{"compound": "TlInSnBr6", "space_group": "P312", "method": "r²SCAN+rVV10", "number of electrons in occupied 6s states per Tl atom": 2.0, "thallium 6s band centre (filled states only, valence band top at zero) [eV]": -3.78, "number of electrons in occupied 6p states per Tl atom": 0.8, "number of electrons in occupied 5s states per In atom": 0.9, "indium 5s band centre (filled states only, valence band top at zero) [eV]": -6.50, "number of electrons in occupied 5p states per In atom": 1.5}
{"compound": "Tl3Ce2BiS6", "space_group": "C2/m", "method": "r²SCAN+rVV10", "number of electrons in occupied 6s states per Tl atom": 1.9, "thallium 6s band centre (filled states only, valence band top at zero) [eV]": -5.34, "number of electrons in occupied 6p states per Tl atom": 0.9, "number of electrons in occupied 5d states per Ce atom": 1.7, "number of electrons in occupied 4f states per Ce atom": 1.2, "cerium 4f band centre (filled states only, valence band top at zero) [eV]": -0.28}
{"compound": "Ca2TiPt3Si4", "space_group": "P-4m2", "method": "r2SCAN", "number of electrons in occupied 3d states per Ti atom": 2.9, "occupied Ti 3d band centre relative to EF [eV]": -1.62, "number of electrons in occupied 5d states per Pt atom": 9.0, "occupied Pt 5d band centre relative to EF [eV]": -4.29, "number of electrons in occupied 3p states per Si atom": 3.1, "occupied Si 3p band centre relative to EF [eV]": -3.46}
{"compound": "Rb3AgNi2F9", "space_group": "C2/m", "method": "r²SCAN+U", "number of electrons in occupied 4p states per Rb atom": 6.0, "rubidium 4p band centre (filled states only, valence band top at zero) [eV]": -8.12, "number of electrons in occupied 4d states per Ag atom": 9.4, "silver 4d band centre (filled states only, valence band top at zero) [eV]": -2.36, "number of electrons in occupied 3d states per Ni atom": 8.1, "nickel 3d band centre (filled states only, valence band top at zero) [eV]": -2.12}
{"compound": "LaInAs", "space_group": "P4/nmm", "method": "r²SCAN+rVV10", "number of electrons in occupied 5d states per La atom": 2.0, "number of electrons in occupied 4f states per La atom": 0.2, "occupied La 4f band centre relative to EF [eV]": -1.96, "number of electrons in occupied 5s states per In atom": 1.2, "occupied In 5s band centre relative to EF [eV]": -5.38, "number of electrons in occupied 5p states per In atom": 1.8}
{"compound": "Sc2O3", "space_group": "Pna21", "method": "r2SCAN", "number of electrons in occupied 3d states per Sc atom": 1.2, "scandium 3d band centre (filled states only, valence band top at zero) [eV]": -2.18, "number of electrons in occupied 2p states per O atom": 5.0, "oxygen 2p band centre (filled states only, valence band top at zero) [eV]": -1.70}
{"compound": "Li2Tl2Se3S", "space_group": "C2", "method": "r²SCAN+rVV10", "number of electrons in occupied 6s states per Tl atom": 1.2, "thallium 6s band centre (filled states only, valence band top at zero) [eV]": -6.05, "number of electrons in occupied 6p states per Tl atom": 1.5, "number of electrons in occupied 4p states per Se atom": 4.7, "selenium 4p band centre (filled states only, valence band top at zero) [eV]": -1.56, "number of electrons in occupied 3p states per S atom": 4.8}
{"compound": "BaSi", "space_group": "Cmcm", "method": "r2SCAN", "number of electrons in occupied 5p states per Ba atom": 6.0, "occupied Ba 5p band centre relative to EF [eV]": -14.05, "number of electrons in occupied 3p states per Si atom": 3.6, "occupied Si 3p band centre relative to EF [eV]": -2.23}
{"compound": "V2MnFe", "space_group": "Fm-3m", "method": "r2SCAN", "number of electrons in occupied 3d states per V atom": 3.9, "occupied V 3d band centre relative to EF [eV]": -2.13, "number of electrons in occupied 3d states per Mn atom": 5.8, "occupied Mn 3d band centre relative to EF [eV]": -2.68, "number of electrons in occupied 3d states per Fe atom": 6.7, "occupied Fe 3d band centre relative to EF [eV]": -3.25}
{"compound": "alpha-KMo2O2(PO4)(P2O7)", "method": "r²SCAN+U", "number of electrons in occupied 3p states per K atom": 6.0, "potassium 3p band centre (filled states only, valence band top at zero) [eV]": -12.23, "number of electrons in occupied 4d states per Mo atom": 3.5, "molybdenum 4d band centre (filled states only, valence band top at zero) [eV]": -4.50, "number of electrons in occupied 3p states per P atom": 1.1, "phosphorus 3p band centre (filled states only, valence band top at zero) [eV]": -6.32}
{"compound": "YbIrGe3", "space_group": "I4mm", "method": "r2SCAN", "number of electrons in occupied 5d states per Yb atom": 1.9, "occupied Yb 5d band centre relative to EF [eV]": -4.37, "number of electrons in occupied 4f states per Yb atom": 13.7, "occupied Yb 4f band centre relative to EF [eV]": -0.37, "number of electrons in occupied 5d states per Ir atom": 8.1, "occupied Ir 5d band centre relative to EF [eV]": -3.40}
{"compound": "Sc4PdPt2Ag", "space_group": "R-3m", "method": "r2SCAN", "number of electrons in occupied 4d states per Ag atom": 9.7, "occupied Ag 4d band centre relative to EF [eV]": -5.67}